{"formula": "NaPdO6I", "sg": "P312", "case": "S substituting for O, 5.56% S", "xc": "hybrid DFT (HSE06)", "computed widest DOS gap near the Fermi level E_F [eV]": 2.530, "computed E_LUMO − E_HOMO [eV]": 2.530}